- monoclinic HfO2 [P21/c], interstitial Mo, net spin 1 μB at charge +1 and 0 μB at charge 0: HSE06 (remark: the spin is unsure) mass-weighted displacement ΔQ between the charge states (+1/0) 2.53 amu^½ Å, largest displacement of an atom between the charge states (+1/0) 0.14 Å
- NiSi [Pnma], randomly placed Ni atoms on Si sites, 6.2 per 100 lattice sites, or 12% of the Si sites: PBEsol (remark: many defects may have changed form on relaxing; a cell changed shape, which a film might not allow; not fully relaxed) root-mean-square displacement of the atoms from their lattice sites 0.24 Å, largest principal strain against the perfect crystal at equal volume (in any cell, uncertain by up to 2 points) 12.5 %
- the gas-phase reaction In(Me-amd) + H2O → In(OH) + HMe-amd, Me-amd: N,N'-dimethylacetamidinato: ωB97M(2)//PBE0-D3(BJ) (remark: not checked against measurements) reaction enthalpy at 298 K 16.5 kJ/mol
- bixbyite dysprosium oxide, interstitial chlorine (Cl<sub>i</sub>): r2SCAN with HSE06 band edges (remark: a lower state may be missing; the guest may have taken a host atom's site) lowest stable charge -1 e
- the (112)[1-10] symmetric tilt grain boundary in rutile TiO2: r²SCAN (remark: not checked against measurements) work of cleaving the perfect crystal on the boundary's planes 2.92 J/m²
- model native oxide of Mo: a-MoO<sub>3</sub>, 4.1 OH nm⁻², reaction O-H* + MoCp2H2 → O-MoH2(C5H5)* + CpH (MoCp2H2 = bis(cyclopentadienyl)dihydridomolybdenum), 1.46 nm² cell: r2SCAN+rVV10 (remark: one patch of a glass that a learned potential made) length of the new Mo-O bond in the product 1.93 Å
- one Co atom on free-standing graphene with a six-atom hole (one ring) whose 6 rim atoms each carry one H: HSE06+rVV10 on r2SCAN+rVV10 geometries (remark: the same calculation in r2SCAN+rVV10 missed its lab check) binding energy (at its deepest site, against the free atom, positive if bound) 0.74 eV, energy relative to the free atom (at the transition state for passing through) 0.40 eV, energy relative to an adatom on the pristine sheet (at its deepest site) -0.46 eV, energy relative to an adatom on the pristine sheet (at the transition state for passing through) 0.67 eV
- a-SiO<sub>2</sub> with an OH site density of 4.1 sites/nm², reaction [C4H12NSi]* + Mo(PhEt)2 → [C4H12NSi]Mo(PhEt)* + PhEt (Mo(PhEt)2 = bis(ethylbenzene)molybdenum) at a full inhibitor layer of bis(dimethylamino)dimethylsilane (bound by SiMe2(NMe2)2 + H* → SiC4H12N* + C2H7N; 2.1 per nm²), 1.45 nm² cell, gas at 10 Pa: transition-state theory on ωB97M-V//r2SCAN+rVV10 (remark: not checked against measurements; from a constrained structure, not a true saddle; one patch of a glass that a learned potential made; the slab has a lower form; with estimated vibrations) Arrhenius activation energy of the reaction from the adsorbed state (250 °C) 2.20 eV, log10 of the rate constant of the reaction from the adsorbed state in s⁻¹ (250 °C) -8.4, log10 of the reaction probability per collision (250 °C) -18.4
- hydroxyl-terminated α-Al<sub>2</sub>O<sub>3</sub>(0001), 15.3 bridging OH per nm², reaction O-H* + SiH3(NiPr2) → O-SiH3* + HNiPr2 (first ligand exchange), 1.37 nm² cell: RPBE//r2SCAN+rVV10 (remark: not checked against measurements) adsorption energy before reaction (negative if bound) 0.50 eV, reaction energy (from the separated reactants to the separated products) -0.29 eV, reaction energy (from the separated reactants to the separated products, at the best site found) -0.52 eV, reaction energy (from the separated reactants to the adsorbed products, before desorption) 0.14 eV, desorption energy of the gaseous product -0.43 eV
- Ir(111) with one fcc-bound O atom per four top-layer Ir atoms (2×2 periodicity), Cl atom (bonded to Ir of the surface; one of 3 alike) of reacted GeCl4 (split into ClGe (on Ir) and 3 × Cl (on Ir)), coverage 0.98 per nm²: PBEsol ΔSCF on r2SCAN+rVV10 geometries (remark: not checked against measurements; other products may be lower) core-level Cl 2p3/2 binding-energy shift (relative to Cl bonded to Ge in gaseous GeCl4, after adding the adsorbate-free surface's work function) -3.68 eV
- amorphous ternary oxide containing gallium and zinc in a mole ratio of 1 to 1, Ga atom (neighbours O at 1.83, 1.84 and 1.96 Å; nearest metal Zn at 3.01 Å; 1.69 Å from the defect) with the most spin in its sphere at an O vacancy (charge +1; the missing O was bonded to 1 Ga and 2 Zn; nearest metals Ga at 1.7 Å, Zn at 2.0 Å, Zn at 2.1 Å, Zn at 2.9 Å and Zn at 3.8 Å): HSE06 on r2SCAN geometries (remark: a learned potential made the glass; this form is never the stable one in HSE06) net s spin on the atom (in its PAW sphere) 0.122 electrons, net p spin on the atom (in its PAW sphere) 0.121 electrons, net d spin on the atom (in its PAW sphere) 0.007 electrons
- elementary step AlH<sub>2</sub>I* → AlHI* + H* at the Al/Sc-terminated (111) surface of Al<sub>3</sub>Sc: rev-vdW-DF2 (remark: this method missed its lab check) activation barrier from the adsorbed reactant 0.03 eV, energy of the transition state relative to the gas-phase reactant -1.88 eV
- gaseous NiBr(NH2), name: amidobromonickel: PBE0-D3(BJ)//ωB97X-D3(BJ) (remark: not checked against measurements; a ground state's spin is unsure) adiabatic ionization energy 9.28 eV
- an extra Rh atom in amorphous Al2O3, Fermi level at mid-gap: r2SCAN+rVV10 on r2SCAN geometries (remark: not checked against measurements; a learned potential made the glass) most stable charge state 1 e
- Pt-site Ti in free-standing 1T-PtSe<sub>2</sub> single layer: r2SCAN+rVV10 (remark: a lower bound, as the guest's own compounds aren't counted; not checked against measurements) formation energy when neutral (Pt-rich, with Ti from hcp Ti) -2.12 eV, formation energy when neutral (Se-rich, with Ti from hcp Ti) -3.19 eV
- clean RuAl(110), surface Al atom (bonded to 6 Ru and 3 Al, and to 2 C of the adsorbate; 0.3 Å below the adsorbate-free surface's top heavy atom) beside reacted HfCp(NMe2)3 (split into C11H22HfN3 (on Al and Ru) and H (on Ru)), coverage 1.00 per nm²: PBEsol ΔSCF on r2SCAN+rVV10 geometries (remark: its lab check passed, but had no case like this; other products may be lower) core-level Al 2p3/2 binding-energy shift (relative to the substrate's own line) 0.30 eV
- MoSn<sub>2</sub> [P6<sub>2</sub>22], r2SCAN structure: LAK product ρλ of resistivity and mean free path (constant mean free path, along a) 22.9 ×10⁻¹⁶ Ω m², product ρλ of resistivity and mean free path (constant mean free path, along c) 76.5 ×10⁻¹⁶ Ω m², product ρλ of resistivity and mean free path (constant mean free path, from the conductivity's mean over directions) 29.8 ×10⁻¹⁶ Ω m²
- W(110) (clean surface), MoCl5 adsorbed on a full inhibitor layer of methanesulfonic acid (bound by MeSO3H → CH3SO3* + ½ H2; 6.1 per nm²), less one molecule per cell,, 1.48 nm² cell: transition-state theory on rev-vdW-DF2//r2SCAN+rVV10 (remark: not checked against measurements; with estimated vibrations) Arrhenius activation energy of molecular desorption (400 °C) 1.79 eV, log10 of the rate constant of molecular desorption in s⁻¹ (250 °C) 1.4, log10 of the rate constant of molecular desorption in s⁻¹ (400 °C) 5.2, log10 of the rate constant of molecular desorption in s⁻¹ (550 °C) 7.7
- gaseous Ir(MeCp)(cod), cod: 1,5-cyclooctadiene: PBE0-D3(BJ) shortest Ir-C distance (centre to ligand) 2.093 Å, longest Ir-C distance (centre to ligand) 2.277 Å, intrinsic atomic orbital charge on the central Ir 0.82 e, Bader charge on the central Ir 0.56 e
- gas-phase bond cleavage in TiCl<sub>4</sub>(PH<sub>3</sub>)⁻ yielding TiCl<sub>3</sub>(PH<sub>3</sub>) + Cl⁻: ωB97M-V//ωB97X-D3(BJ) (remark: not checked against measurements; far from the other functionals) dissociation energy at 0 K 2.52 eV
- gaseous NiHCl, name: chlorohydridonickel: B2GP-PLYP-D3(BJ)//ωB97X-D3(BJ) (remark: the singlet is spin-contaminated, so the true gap may differ much) electronic energy of the singlet relative to the triplet 0.71 eV
- wurtzite GaN [P63mc], P on Ga's site: DD-RSH-CAM distance from the P atom to its nearest neighbour, N (charge +2) 1.69 Å, displacement of the P atom from the lattice site (charge +2) 0.01 Å
- tungsten disilicide [I4/mmm], neutral tungsten vacancy (V<sub>W</sub>): PBEsol on r2SCAN geometries (remark: not checked against measurements; may not be converged with the cell's size) formation energy (against bulk W) 3.14 eV
- PbTaSe2 [P-6m2], r2SCAN structure: LAK (remark: the lattice has imaginary phonons at 295 K in one or more functionals) mean Fermi velocity 7.86 ×10⁵ m/s